Calculated properties

GGA-PBE predicts that manganous sulfide (space group I-4m2, no. 119) has a magnetic moment per atom of 0.00 μB/atom. PBE+U gives Ni3CdRb4F12 (space group R-3m, no. 166) a magnetic moment per atom of 0.30 μB/atom. GGA-PBEsol gives Ti2EuSrO6 (space group Fm-3m, no. 225) (at 6 GPa) a magnetic moment per atom of 0.68 μB/atom. GGA-PBEsol predicts that InSbNi2O6 (space group R3) (-3% biaxial strain in the (0001) plane, other dimensions held) has a magnetic moment per atom of 0.00 μB/atom. HSE gives an atomically thin sheet of VTiO4 (+1.5% uniaxial strain in its plane, at right angles to a shortest lattice vector) a magnetic moment per atom of 0.17 μB/atom. LDA predicts that Nb2Cr2C3Si (space group P3m1, no. 156) (+1% biaxial strain in the (0001) plane) has a magnetic moment per atom of 0.15 μB/atom. GGA-PBEsol gives CoAuAs (space group P-62m, no. 189) a magnetic moment per atom of 0.29 μB/atom. GGA-PBEsol predicts that AuNi4Mn2Si (space group R-3m, no. 166) has a magnetic moment per atom of 0.99 μB/atom. GGA-PBEsol predicts that CaCu5-type Cu5Gd (+2% uniaxial strain along [11-20], other dimensions held) has a magnetic moment per atom of 1.20 μB/atom. WC gives hcp nickel (space group P6_3/mmc, no. 194) (at 4.5 GPa) a magnetic moment per atom of 0.64 μB/atom. In the lab, Ni (Fm-3m) at ambient pressure shows a saturation moment per atom of 0.606 μB (extrapolated to 0 K). GGA-PBE gives TaRuBa2O6 (space group P4/mmm, no. 123) (+1% biaxial strain in the (001) plane) a magnetic moment per atom of 0.12 μB/atom. GGA-PBE gives PdAgCo2 (space group P-6m2, no. 187) (-0.8% uniaxial strain along [1-100]) a magnetic moment per atom of 0.97 μB/atom. PBE+U predicts that VMnBa3O7 (space group I4mm, no. 107) has a magnetic moment per atom of 0.33 μB/atom. revPBE gives Fe8NiCo3 (space group Pm-3m, no. 221) a magnetic moment per atom of 2.27 μB/atom. PBE+U gives MnCuNaO2 (space group Pnma, no. 62) a magnetic moment per atom of 0.00 μB/atom. GGA-PBEsol predicts that pyrolusite (manganese(IV) oxide) has a magnetic moment per atom of 0.00 μB/atom. GGA-PBE gives AlRuLa2O6 (space group I4/m, no. 87) a magnetic moment per atom of 0.10 μB/atom. GGA-PBE predicts that MnCd3As2I2 (space group P3m1, no. 156) has a magnetic moment per atom of 0.62 μB/atom. HSEsol gives bismuth iron oxide (space group R3c, no. 161) (-1% biaxial strain in the (0001) plane) (remark: not the ground state) a magnetic moment per atom of 1.00 μB/atom. In the lab, BiFeO3 (perovskite) shows a saturation moment per atom of 0.01 μB (in a saturating field, 5 K, weak ferromagnetism of canted antiferromagnet, epitaxial film, SQUID magnetometry). r²SCAN gives CoFe2V2O8 (space group Cmce) a magnetic moment per atom of 0.85 μB/atom. GGA-PBEsol predicts that PtNi5 (space group Pmmm) (-3% uniaxial strain along [001]) has a magnetic moment per atom of 0.61 μB/atom. PBE+U gives K14Mn2O9 (space group P-3) a magnetic moment per atom of 0.40 μB/atom. r²SCAN predicts that TiSiN (space group I4_1md, no. 109) (+1.6% biaxial strain in the (001) plane, other dimensions held) has a magnetic moment per atom of 0.31 μB/atom. PBE+U gives CsCuFeF6 (space group C2/c) a magnetic moment per atom of 0.00 μB/atom.